Computed values

formula; case; functional; remark; result
In-Ga-Zn oxide (amorphous, 2:1:1 metal atomic ratio); "O atom (of a hydroxyl; neighbours Ga at 1.96 Å (which has 4 O), Ga at 2.20 Å (5 O), In at 2.37 Å (5 O); H at 0.976 Å; 0.98 Å from the defect) at interstitial H (charge -1; as a hydroxyl; nearest metals Ga at 2.5 Å, Ga at 2.6 Å, In at 2.8 Å, Ga at 3.1 Å and Ga at 3.1 Å)"; r²SCAN; "such values missed their lab check; a learned potential made the glass; it may ionize in a larger cell; metals trap two of the electrons, and in HSE06 such forms are almost never as stable as charge +1; includes a lasting rearrangement of the glass"; "quadrupole coupling C_Q of ¹⁷O -6.17 MHz; field-gradient asymmetry η 0.04"
amorphous SiO2 with 4.1 OH per nm²; "reaction Ru(chd)(CO)3 → Ru(chd)(CO)2* + CO (Ru(chd)(CO)3 = tricarbonyl(1,3-cyclohexadiene)ruthenium) at a full inhibitor layer of butylphosphonic acid (bound by BuPO3H2 + OH* → PC4H10O3* + H2O; 3.4 per nm²), 1.45 nm² cell, gas at 10 Pa"; transition-state theory on optB88-vdW//r2SCAN+rVV10; "not checked against measurements; from a constrained structure, not a true saddle; one patch of a glass that a learned potential made; the final products' energy is unknown; the slab has a lower form; with estimated vibrations"; "log10 of the net rate per site in s⁻¹, ignoring competing reactions (150 °C) -38.7; log10 of the net rate per site in s⁻¹, ignoring competing reactions (250 °C) -31.4; log10 of the net rate per site in s⁻¹, ignoring competing reactions (350 °C) -26.3"
the reaction Ni(CO)4* → Ni(CO)3* + CO* on Al/Ni-terminated NiAl(110) precovered with 3.2 CH3 per nm²; 0.94 nm² cell; harmonic transition-state theory on optB88-vdW//rev-vdW-DF2; "the same calculation in rev-vdW-DF2 missed its lab check on clean surfaces' barriers; it may split as it lands; may be too fast, as any rise to the separated fragments isn't counted"; "log10 of the forward rate constant in s⁻¹ (200 °C) 11.9; log10 of the forward rate constant in s⁻¹ (300 °C) 12.0; log10 of the forward rate constant in s⁻¹ (400 °C) 12.1"
fcc Cu Σ11 (113)[1-10] symmetric tilt GB with H at the boundary; interstitial, 1.18 solute atoms per nm²; PBEsol + Landauer transport; "the same calculation in r2SCAN missed its lab check on pure metals' clean boundaries; may not be converged"; "specific resistance added to the clean boundary's 0.0179 fΩ m²; specific resistance 0.0829 fΩ m²; mean electron reflection probability 8.61 %; Landauer conductance per area 1.038 ×10¹⁵ S/m²"